Simulation summary

HISS run on ErCo2Si2 in I4/mmm, No. 139 finished: calculated band gap = 0.00 eV
HSE06+D3 run on Y2CBr2 in R-3m, No. 166, nanosheet, 1 layer finished: calculated band gap = 1.65 eV
B3PW91 run on Sr2CdBiSb in Cmc21, No. 36 finished: calculated band gap = 1.05 eV
r2SCAN meta-GGA run on Ta2VCo3 in P63/mmc, No. 194 finished: calculated band gap = 0.00 eV
DFT (PBEsol) run on Mg2ZnNiO4 in Pm, No. 6 finished: calculated band gap = 0.00 eV
HSE06 hybrid DFT run on Ti3VCN3 in R3m, No. 160 finished: calculated band gap = 0.00 eV
v2-sregTM run on Ir4Rh in I4/m, No. 87 finished: calculated band gap = 0.00 eV
HSE06 hybrid DFT run on RuPtNi2Al4 in P4mm, No. 99, (110) facet, 4.2 Å film finished: calculated band gap = 0.00 eV
DFT (PBEsol) run on Ti5Zn2Al in I4/mmm, No. 139, (100) facet, 9.9 Å film finished: calculated band gap = 0.00 eV
HSE06 hybrid DFT run on Co2CuPtNi3 in P-1 finished: calculated band gap = 0.00 eV
HISS run on rutile MoO2, (110) facet, 6.9 Å film finished: calculated band gap = 0.00 eV
r2SCAN meta-GGA run on Pb4Cd2S3Se3 in C2/m, No. 12, (010) facet, 6.2 Å film finished: calculated band gap = 0.00 eV
r2SCAN meta-GGA run on LaNiSi2 in R-3m, No. 166, (11-20) facet, 3.9 Å film finished: calculated band gap = 0.00 eV
HSE12s run on Ba4GaO in Pmn21, No. 31 finished: calculated band gap = 0.00 eV
HISS+SOC run on In2GaAsSb2 in I-4m2, No. 119, (100) facet, 4.4 Å film finished: calculated band gap = 1.57 eV
revTPSS run on MnSn4Te5 in I4, No. 79 finished: calculated band gap = 0.00 eV
HSE06 hybrid DFT run on CrFeSi in F-43m, (110) surface, 16.8 Å film finished: calculated band gap = 0.00 eV
r2SCAN+rVV10 run on Hf3TaNi2 in Fmm2, No. 42, (110) facet, 4.4 Å film finished: calculated band gap = 0.00 eV
r2SCANh run on LiMgCdScTe4 in C2, No. 5 finished: calculated band gap = 2.78 eV
HSE06 hybrid DFT run on FeCo5Ni12 in Cmmm, No. 65, (100) facet, 10.4 Å film finished: calculated band gap = 0.00 eV
HSE06 hybrid DFT run on CaIr2GaSi in P4/nmm, No. 129, (100) facet, 6.2 Å film finished: calculated band gap = 0.00 eV
r2SCAN meta-GGA run on Ca2Pd3 in Cmce, No. 64, (110) facet, 4.7 Å film finished: calculated band gap = 0.00 eV
DFT (PBEsol) run on avogadrite (KBF4) in Pnma, No. 62, (100) facet, 4.3 Å film finished: calculated band gap = 7.60 eV
r2SCAN+SOC run on Ag2Al in C2/c, (001) surface, 11.5 Å film finished: calculated band gap = 0.00 eV
HSE06+D3(BJ) run on ZrIBr in Cm, No. 8 finished: calculated band gap = 0.77 eV
r2SCAN+D3(BJ)-ATM run on K2CdO2 in Pbcn, No. 60, (010) facet, 12.3 Å film finished: calculated band gap = 1.61 eV
DFT (PBEsol) run on Cs2TlMnCl6, slab cut parallel to the (110) plane, about 8 Å thick (on the ordered crystal's own axes), with Br for the outermost Cl finished: calculated band gap = 0.00 eV
r2SCAN+D3(BJ) run on Al2BAs3, slab cut parallel to the (010) plane, about 11 Å thick (on the ordered crystal's own axes), with Sb for the outermost As finished: calculated band gap = 0.00 eV
HISS run on Mg3Ru in I4/mmm finished: calculated band gap = 0.00 eV
HISS+SOC run on CsO3Br in R3m, No. 160 finished: calculated band gap = 6.57 eV
MS0 run on VSn2Se6 in P-31m, No. 162, nanosheet, 1 layer finished: calculated band gap = 0.00 eV
DFT-LDA run on ordered IrIn0.5Ga0.5 in P4/mmm, No. 123 finished: calculated band gap = 0.00 eV